First-principles data

r²SCAN gives a Ga atom (bonded to 4 O; 2.77 Å from the defect) at interstitial H (charge +1; as a hydroxyl; nearest metals Ga at 2.4 Å, Ga at 2.6 Å, In at 2.6 Å, Ga at 2.8 Å and Ga at 2.9 Å) in amorphous multicomponent oxide with In, Ga and Zn cations in a mole ratio of 1:4:1 (remark: such values missed their lab check; a learned potential made the glass; includes a lasting rearrangement of the glass) a ⁷¹Ga NMR quadrupolar coupling parameter C_Q of -15.8 MHz and a quadrupolar asymmetry of 0.60.
r²SCAN gives cubic In₂O₃ (space group Ia-3) in which Ge replaces 3.12% of the In atoms (9.5×10²⁰ cm⁻³) (periodically repeated neutral dopants, site with 6 O neighbors and point symmetry -3, r2SCAN lattice constants of the pristine host, no SOC) (remark: not checked against measurements; another form is close in energy, and other methods may prefer it) a number of delocalised electrons contributed per dopant of 1.
r²SCAN gives Ru on Mo's site in MoSi2 in I4/mmm (rich limits set by the pure elements or spontaneous vacancies, ignoring other compounds) (remark: not checked against measurements; may not be converged with the cell's size) a solution energy of Ru under Mo-rich conditions, relative to bulk Ru of 0.54 eV and a solution energy of Ru under Si-rich conditions, relative to bulk Ru of -0.87 eV.
rev-vdW-DF2 gives *CH₃CH(CH₃)NCHCNC(CH₃)CH₃ → *CH₃CH(CH₃)NCHCNC(CH₂)CH₃ + *H over Ni(111) a dTS(C-H), breaking bond of 1.42 Å, a ν‡ (magnitude of the imaginary frequency, fixed slab) of 737 cm⁻¹, a net Bader charge on the adsorbate in the activated complex of -0.81 e and a ZPE correction to the forward barrier of -0.18 eV.
HSE06 ΔSCF gives an O atom (bonded to 2 Ge at 1.73 to 1.74 Å with an angle of 128°; 4.8 Å into the amorphous GeO2 from the interface) in a stack of (001)Ge/GeO₂ structure (remark: atoms' shifts narrowly missed their lab check; one small model of the interface) an O 1s binding energy shift relative to the average inside the amorphous GeO₂ of 0.26 eV.
a collision-limit estimate on ωB97M(2)//PBE0-D3(BJ) with Lindemann falloff gives the gas-phase reaction MoOBr4 → MoOBr3 + Br (remark: not checked against measurements) a common logarithm of an upper bound to k in s⁻¹ at 300 °C, N₂ bath gas at 100 Pa of 2.1.
rev-vdW-DF2 gives an ordered monolayer of the thiol C10H5F17S (R-SH → RS* + H*, R = 1H,1H,2H,2H-perfluorodecyl, H* on a surface anion) on clean (111) facet of Cu₂O (Γ = 1.61 molecules nm⁻², 1/cell) (remark: a non-stoichiometric surface may be more stable; includes a rearrangement of the surface) a n(gauche) for the tail bonds of 0 per cell, a mean number of surface anchoring bonds of 2 per molecule and a mean S_ads–Cu_surf bond length of 2.17 Å.
r2SCAN+rVV10 predicts that NH₂ on Ge(100)-(2×1) with each dimer atom capped by a single Cl (coverage 0.78 per nm², reacted: its N on 2 Ge, inserted into a surface bond, and in the surface 1 Ge-Ge bond opened) (remark: not checked against measurements; electrons probably enter the slab's conduction band, so it's sensitive to the cell and method; other products may be lower) has an E_ads for reactive adsorption from the gas phase (negative if exothermic) of -1.98 eV.
DD-r2SCAN gives Os on Ga's site in wurtzite GaN in P63mc (net spin 1 μB at charge +2 and 0 μB at charge +1) (remark: from an extrapolated curve; such barriers missed their lab check, and real ones can be far lower) a classical hole capture barrier at charge +1 from the configuration coordinate diagram of 0.28 eV.
B2GP-PLYP-D3(BJ)//ωB97X-D3(BJ) gives the dipolar dissociation (DD) channel e⁻ + SnBrI → Br⁻ + [SnI]⁺ + e⁻ (gas phase) (remark: not checked against measurements) a reaction threshold energy from thermochemistry at 0 K of 7.00 eV.
r2SCAN+rVV10 predicts that Mo(CO)6 adsorbed on a full inhibitor layer of 1,2,4-triazole (bound by triazole + OH* → C2H2N3* + H2O; 2.7 per nm²), less one molecule per cell, on amorphous Al₂O₃ with 7.2×10¹⁴ OH/cm² (1.11 nm² supercell) (remark: not checked against measurements; one patch of a glass that a learned potential made; the slab has a lower form) has a molecular adsorption energy (negative if bound) of -0.65 eV.
r2SCAN-D4//PBE0-D3(BJ) gives the gas-phase reaction SiCl3(StBu) → SiCl3 + StBu (remark: not checked against measurements) a BDE at 298 K of 342.1 kJ mol⁻¹.
r²SCAN gives an O atom (bonded to 3 In and 1 Zn; 3.60 Å from the defect) at interstitial H (charge +1; as a hydroxyl; nearest metals In at 2.6 Å, In at 2.7 Å, Zn at 2.9 Å, In at 2.9 Å and In at 3.1 Å) in amorphous multicomponent oxide with In, Ga and Zn cations in a mole ratio of 3:1:1 (remark: such values missed their lab check; a learned potential made the glass; the sign means little, as η is near 1) a ¹⁷O C_Q of -0.99 MHz and a quadrupolar asymmetry of 0.97.
r2SCAN+rVV10 gives the reaction H(surface) + HI(g) → I(surface) + H2(g) on Si0.5Ge0.5(100)-(2×1), with one H on each dimer atom, after replacing 1.6 H per nm² by I (1.23 nm² cell) (remark: this method missed its lab check on metals; one random arrangement of the alloy) a mean ΔE_rxn from zero up to this coverage of -1.00 eV and an average ΔE of reaction over the coverage range from 0.8 per nm² to the present coverage of -1.00 eV.
transition-state theory on RPBE//r2SCAN+rVV10 predicts that the reaction PH2C(CH3)3(g) → PHC(CH3)3* + H* (dissociative adsorption) at neighbouring atoms of two dimers in one row (bare Si and bare Si) on clean Si(001)-(2×1) surface (2.36 nm² surface cell) (remark: r2SCAN+rVV10 missed its lab check on barriers; the path was followed in a higher electronic state) has a log10 of the rate constant in s⁻¹ from the adsorbed state at 400 °C of 10.2, a log10 of the rate constant in s⁻¹ from the adsorbed state at 600 °C of 10.9, a log10 of the rate constant in s⁻¹ from the adsorbed state at 800 °C of 11.3 and a log10 of the rate constant in s⁻¹ from the adsorbed state at 1000 °C of 11.6.
transition-state theory on ωB97M-V//r2SCAN+rVV10 predicts that the reaction Be (adatom) + Ga (top layer) → Be (top layer) + Ga (adatom) (an adatom's exchange into the top layer) on clean GaN(10-10) (1.32 nm² cell) (remark: not checked against measurements) has a log k (base 10, s⁻¹), 700 °C of 10.4, a log k (base 10, s⁻¹), 900 °C of 10.8 and a log k (base 10, s⁻¹), 1100 °C of 11.1.
ωB97X-D3(BJ) gives gaseous GaCl2(OPh)⁺ (doublet, cation of: dichloro(phenoxo)gallium) a net atomic charge of gallium in the Hirshfeld scheme of 0.66 e, a least positive chlorine partial atomic charge (Hirshfeld) of -0.10 e, a highest Hirshfeld charge on any Cl atom of -0.09 e, a Hirshfeld charge on the phenoxo ligand of 0.53 e, a Hirshfeld Nα − Nβ for the Ga atom of 0.01 and a Hirshfeld spin population ρ_spin of each Cl of 0.00.
r2SCAN+rVV10 predicts that (1-ethyl-1,4-cyclohexadiene)(ethylbenzene)ruthenium adsorbed on a full inhibitor layer of bis(dimethylamino)dimethylsilane (bound by SiMe2(NMe2)2 → SiC6H17N2* + ½ H2; 1.9 per nm²), less one molecule per cell, on bare Ru(0001) (1.57 nm² cell) has a shortest distance from the molecule's C to the surface's Ru of 2.20 Å, a z-position of the precursor Ru relative to the top heavy atom of the undisturbed layer of -0.7 Å and a net Bader charge on the adsorbed molecule of -0.63 e.
HSE06 on r2SCAN geometries gives an O atom (bonded to 2 In and 1 Ga; 3.92 Å from the defect) at an O vacancy holding one H (charge +1; as H on metal; the missing O was bonded to 2 In and 2 Ga; nearest metals Ga at 1.8 Å, Ga at 2.2 Å, In at 2.3 Å, In at 2.7 Å and Ga at 3.5 Å) in amorphous indium-gallium oxide (1:2 In:Ga) (remark: such values missed their lab check; a learned potential made the glass; includes a lasting rearrangement of the glass) a ¹⁷O C_Q of 6.29 MHz.
HSE predicts that a N vacancy adjacent to a Si-on-N antisite defect in beta-Si₃N₄ in P6₃/m (charge +1, spin 1/2, on the N site with 3 Si at a mean 1.73 Å and the N site with 3 Si at a mean 1.74 Å, about C1 symmetry, nucleus: Si with 1 N at 1.94 Å and 3 Si at 2.17 to 2.22 Å, part of the defect, 3.6 Å from the atom with the most spin) (remark: the isotropic part lacks core polarization) has a ²⁹Si A-tensor principal component of least magnitude of 9.46 MHz, an intermediate-magnitude principal value of the ²⁹Si hyperfine tensor of 10.8 MHz and a silicon-29 hyperfine interaction along the principal axis of strongest coupling of 13.1 MHz.
r2SCAN+rVV10 predicts that Zn/Zr co-substituted wurtzite AlN with cation-site fractions of 16.7% Zn and 16.7% Zr ((0001) epitaxial film, -3% biaxial strain, alloy modeled by one Al₃₂Zn₈Zr₈N₄₈ SQS) (remark: not checked against measurements) has a longitudinal wave velocity along the c axis at constant electric displacement of 9.01 km/s.
scalar-relativistic r2SCAN predicts that an isolated Sc⁰–Te⁰ atom pair (most stable electronic state found) has an energy of the highest occupied orbital at an internuclear distance of 0.25 Å of -3.06 eV, an energy of the highest occupied orbital at an internuclear distance of 0.3 Å of -4.63 eV, an energy of the highest occupied orbital at an internuclear distance of 0.35 Å of -5.04 eV, an energy of the highest occupied orbital at an internuclear distance of 0.4 Å of -4.65 eV, an energy of the highest occupied orbital at an internuclear distance of 0.45 Å of -4.23 eV and an energy of the highest occupied orbital at an internuclear distance of 0.5 Å of -4.46 eV.
ωB97X-D3(BJ) predicts that gaseous Ru(allyl)I(CO)3⁺ (doublet, cation of: (allyl)tricarbonyliodoruthenium) has a Hirshfeld spin population on the allyl ligand of 0.08, a Hirshfeld Nα − Nβ for the I atom of 0.59, a lowest Hirshfeld ligand spin population ρs(CO) of -0.01 and a maximum Hirshfeld spin on an individual carbonyl ligand of 0.03.
r²SCAN gives t-HfO₂ (P42/nmc) (epitaxial constraint: polar phase (001), biaxial strain -1%, orientation chosen by lowest energy for this phase) (remark: the same calculation in r2SCAN+rVV10 missed its lab check) a one third of the trace of the static dielectric tensor at fixed strain of 77.9, a static relative permittivity perpendicular to the film plane, strain held fixed, 4-fold axis lying in the plane of 120.2, a minimum principal value of the static relative permittivity tensor at fixed strain of 16.6, a middle principal static relative permittivity at fixed strain of 96.8 and an ε_max^S (static, largest principal value) of 120.2.
DFT-LDA gives the 8-formula-unit anatase TiO₂ cell containing 2 Al_Ti and 2 Cl_O (most stable configuration found, cell and ions fully relaxed, P1̄ symmetry, ideal anatase axes (a ≤ b), single-domain response at fixed strain, T = 0 K) (remark: the same calculation in r2SCAN+rVV10 missed its lab check) an effective k value along a over ±1 MV/cm of 21.0, a Pa(1 MV/cm) − Pa(0) of 1.77 μC/cm2 and an energy-storage density W at E = 1 MV/cm (E ∥ a) of 0.88 J/cm³.
r²SCAN gives interstitial O at the asymmetric 35.4° grain boundary (1 -4 1)/(-11 -4 5) (Σ27) in bcc Mo (site ranked 74 of 87 from the most stable by a learned potential, 0.79 solute atoms per nm²) (remark: not checked against measurements) a segregation energy E_seg, referenced to the lowest-energy site in bulk Mo (negative means segregation is favorable) of -0.31 eV.
HSE predicts that Cu at an interstitial site in trigonal LiNbO₃ (remark: a lower state may be missing; less sure for a partly filled d or f shell; the carriers may be the host's own; a charge may not be stable; the host's gap is unsure; the guest may have taken a host atom's site; this method missed its lab check) has a transition level ε(4+/3+) measured from the VBM of 0.58 eV and a transition level ε(4+/3+) measured down from the CBM of 4.65 eV.
HSE06 on r2SCAN geometries gives an In atom (neighbours O at 2.13, 2.14, 2.15, 2.18, 2.25 and 2.33 Å; nearest metal In at 3.22 Å; 5.32 Å from the defect) at an O vacancy (charge +1; the missing O was bonded to 1 Ga and 2 Zn; nearest metals Ga at 1.8 Å, Zn at 2.0 Å, Zn at 2.8 Å, Zn at 3.0 Å and Zn at 3.3 Å) in amorphous multicomponent oxide with In, Ga and Zn cations in a mole ratio of 2:1:1 (remark: a learned potential made the glass; this form is never the stable one in HSE06) a s contribution to the local spin moment in the PAW sphere of 0.003 electrons, a p-projected spin density integrated over the atomic PAW sphere of 0.003 electrons and an on-site d spin population (PAW sphere) of 0.002 electrons.
HSE06 on r2SCAN geometries gives an O atom (neighbours Ga at 1.88 Å (which has 4 O), Ga at 1.89 Å (4 O), In at 2.17 Å (5 O); H at 2.22 Å; 2.22 Å from the defect) at interstitial H (charge 0; as H on metal; nearest metals Zn at 1.8 Å, Ga at 2.1 Å, Ga at 2.4 Å, Ga at 2.6 Å and Ga at 3.3 Å) in amorphous InGaZnO4 (cooled at 3 K/ps) (remark: a learned potential made the glass; the structure isn't a minimum in HSE06; this form is never the stable one in HSE06) a Fermi contact coupling A_iso of ¹⁷O of -36.1 MHz, a principal ¹⁷O HFCC (smallest in magnitude) of -22.1 MHz, an intermediate-magnitude principal component of the oxygen-17 hyperfine interaction of -22.3 MHz and an oxygen-17 principal hyperfine parameter A of largest magnitude of -63.8 MHz.
HSE gives N on the O site adjacent to Cu on the Zn site in zincite (ZnO) (charge 0, spin 1, about C1 symmetry, nucleus: O with 3 Zn at 1.96 to 1.97 Å and 1 Cu at 2.02 Å, 2.02 Å from the atom with the most spin, mean of 2 alike) a p-projected spin magnetization within the atom's PAW sphere of 0.045 electrons.
HSE06 on r2SCAN geometries gives an O atom (bonded to 1 In and 3 Zn; 3.98 Å from the defect) at interstitial H (charge -1; as H on metal; nearest metals Zn at 1.6 Å, In at 2.1 Å, Zn at 2.5 Å, Ga at 2.5 Å and Zn at 3.2 Å) in amorphous multicomponent oxide with In, Ga and Zn cations in a mole ratio of 2:1:2 (remark: such values missed their lab check; a learned potential made the glass; usually not the lowest form at this charge; includes a lasting rearrangement of the glass) a ¹⁷O C_Q of 2.03 MHz.
HSE gives defect complex V_O + 2 H near the heterointerface of an amorphous Al₂O₃ film on amorphous In₃GaZn₂O₈ (2.6 Å from interface 1 on the amorphous In₃GaZn₂O₈ side) (remark: one site in one model; the glass itself may hold the carrier; the passivant doesn't stay bonded at the defect; the defect moves or rebonds away from this site; includes a wider rearrangement of the stack; an unsure charge correction; this method missed its lab check) an ε(+4/+2) − E_VBM, a-In₃GaZn₂O₈ of 1.97 eV.